Q: What does PET-OMAD-S+D3(BJ) (machine-learned potential) give for orthorhombic ordered W0.25Mo0.75S1.5Te0.5 in Imm2?
A: The volume per atom is 18.2 Å³/atom.

Q: What does PBE give for tetragonal LiLaRu2O6 in P4/mmm (at 10 GPa)?
A: The ΔV/V_0 is -4.872 %.

Task: estimate the r²SCAN result for monoclinic ordered Zr0.5Ti0.5PdSi2 in Pm (+2% biaxial strain in the (100) plane).
Answer: volume per atom 16.0 Å³/atom

Task: estimate the PBEsol result for triclinic ordered HgS0.5Se0.25Te0.25 in P1 (P1 order with 50% unlike pairs).
Answer: volume per atom 28.5 Å³/atom